formula & case & theory & remark & closest bonding distance of adsorbate Hf to surface Ti [Å] & closest bonding distance of adsorbate I to surface Ti [Å] & closest bonding distance of adsorbate Hf to surface O [Å] & largest change in d(Hf–I) from the free to the adsorbed molecule [Å] \\
\hline
HfI₄/O-terminated TiN(111), the O filling every site of the would-be next N layer & adsorbed without dissociation, 1.08/nm² & r²SCAN+rVV10 & an idealized termination; at best metastable, as a reacted form is lower in r2SCAN+rVV10; a bond of the surface opens & 3.57 & 2.94 & 1.99 & 0.303 \\